Simulation summary

Rb$_{2}$P$_{3}$ in Fmmm | DD-r²SCANH with spin-orbit coupling | energy by which the lowest direct gap exceeds the band gap with the DD-r2SCANH functional: 0.00 eV
cubic perovskite rubidium magnesium fluoride | DD-r²SCANH with spin-orbit coupling | energy by which the lowest direct gap exceeds the band gap with the DD-r2SCANH functional: 0.03 eV
Li$_{5}$AuO$_{4}$ in Fddd | DD-r²SCANH with spin-orbit coupling | energy by which the lowest direct gap exceeds the band gap with the DD-r2SCANH functional: 0.01 eV
Cs$_{2}$HgZnF$_{6}$ in R-3m | DD-r²SCANH with spin-orbit coupling | energy by which the lowest direct gap exceeds the band gap with the DD-r2SCANH functional: 0.00 eV
Yb2LuNbO6 in R3 | DD-r²SCANH with spin-orbit coupling | energy by which the lowest direct gap exceeds the band gap with the DD-r2SCANH functional: 0.00 eV
Al(IO3)3 in P63 | DD-r²SCANH with spin-orbit coupling | energy by which the lowest direct gap exceeds the band gap with the DD-r2SCANH functional: 0.11 eV
LiOCN in R3m | DD-r²SCANH | energy by which the lowest direct gap exceeds the band gap with the DD-r2SCANH functional: 0.18 eV
LaSeI in R-3m | DD-r²SCANH with spin-orbit coupling | energy by which the lowest direct gap exceeds the band gap with the DD-r2SCANH functional: 0.26 eV
Os$_{3}$As$_{2}$P$_{4}$ in Pnnm | DD-r²SCANH with spin-orbit coupling | energy by which the lowest direct gap exceeds the band gap with the DD-r2SCANH functional: 0.32 eV
Rb$_{2}$BiTaO$_{6}$ in Fm-3m | DD-r²SCANH with spin-orbit coupling | energy by which the lowest direct gap exceeds the band gap with the DD-r2SCANH functional: 0.04 eV
RbAl(SO$_{4}$)$_{2}$ (rubidium aluminum sulfate) in P-3m1 | DD-r²SCANH with spin-orbit coupling | energy by which the lowest direct gap exceeds the band gap with the DD-r2SCANH functional: 0.03 eV
RbMgHfF$_{7}$ in Cmcm | DD-r²SCANH with spin-orbit coupling | energy by which the lowest direct gap exceeds the band gap with the DD-r2SCANH functional: 0.05 eV
Rb$_{2}$NaTaS$_{4}$ in C2 | DD-r²SCANH with spin-orbit coupling | energy by which the lowest direct gap exceeds the band gap with the DD-r2SCANH functional: 0.25 eV
AgScS$_{2}$ in R3m | DD-r²SCANH with spin-orbit coupling | energy by which the lowest direct gap exceeds the band gap with the DD-r2SCANH functional: 0.80 eV
CsCuSe$_{4}$ in P2$_{1}$ | DD-r²SCANH with spin-orbit coupling | energy by which the lowest direct gap exceeds the band gap with the DD-r2SCANH functional: 0.03 eV
TlBiF$_{4}$ in P4/mmm | DD-r²SCANH with spin-orbit coupling | energy by which the lowest direct gap exceeds the band gap with the DD-r2SCANH functional: 0.56 eV
RbP$_{3}$O$_{8}$ in P1 | DD-r²SCANH with spin-orbit coupling | energy by which the lowest direct gap exceeds the band gap with the DD-r2SCANH functional: 0.00 eV
BaAu2SnSe4 in I222 | DD-r²SCANH with spin-orbit coupling | energy by which the lowest direct gap exceeds the band gap with the DD-r2SCANH functional: 0.00 eV
Na3AuS2 in Ibam | DD-r²SCANH with spin-orbit coupling | energy by which the lowest direct gap exceeds the band gap with the DD-r2SCANH functional: 0.20 eV
TlTcO$_{4}$ (thallium pertechnetate) in I4$_{1}$/amd | DD-r²SCANH with spin-orbit coupling | energy by which the lowest direct gap exceeds the band gap with the DD-r2SCANH functional: 0.00 eV
RbZn$_{3}$ScS$_{5}$ in R3m | DD-r²SCANH with spin-orbit coupling | energy by which the lowest direct gap exceeds the band gap with the DD-r2SCANH functional: 0.73 eV
Lu2Hf4O11 in Cm | DD-r²SCANH with spin-orbit coupling | energy by which the lowest direct gap exceeds the band gap with the DD-r2SCANH functional: 0.07 eV
CaSnN2 in R-3m | DD-r²SCANH with spin-orbit coupling | energy by which the lowest direct gap exceeds the band gap with the DD-r2SCANH functional: 0.04 eV
Ag6ZrF14 in C2/m | DD-r²SCANH with spin-orbit coupling | energy by which the lowest direct gap exceeds the band gap with the DD-r2SCANH functional: 0.08 eV
wurtzite GaN in P63mc | DD-r²SCANH with spin-orbit coupling | energy by which the lowest direct gap exceeds the band gap with the DD-r2SCANH functional: 0.00 eV
K2Al2Si3O10·2H2O in Fdd2 | DD-r²SCANH | energy by which the lowest direct gap exceeds the band gap with the DD-r2SCANH functional: 0.00 eV
CsLiSO$_{4}$ (cesium lithium sulfate) in F-43m | DD-r²SCANH with spin-orbit coupling | energy by which the lowest direct gap exceeds the band gap with the DD-r2SCANH functional: 0.00 eV
anatase titanium dioxide | DD-r²SCANH | energy by which the lowest direct gap exceeds the band gap with the DD-r2SCANH functional: 0.34 eV
Ba2SrHf2SnO9 in P-3m1 | DD-r²SCANH with spin-orbit coupling | energy by which the lowest direct gap exceeds the band gap with the DD-r2SCANH functional: 0.23 eV
Mg$_{2}$PtO$_{4}$ in Cmmm | DD-r²SCANH with spin-orbit coupling | energy by which the lowest direct gap exceeds the band gap with the DD-r2SCANH functional: 0.00 eV
NaCu$_{3}$TiS$_{4}$ in P-43m | DD-r²SCANH with spin-orbit coupling | energy by which the lowest direct gap exceeds the band gap with the DD-r2SCANH functional: 0.44 eV
AgTiO$_{2}$F in I4/mcm | DD-r²SCANH with spin-orbit coupling | energy by which the lowest direct gap exceeds the band gap with the DD-r2SCANH functional: 0.00 eV